Compound  Space group  Functional  Lowest optical phonon frequency at Γ (imaginary shown as negative) [cm^-1]
AgAlSSe  R3m  r2SCAN+D3(BJ)  42.21
MgCd₂ZnTe₄  Cm  MACE-MPA-0+D3(BJ) (machine-learned potential)  25.88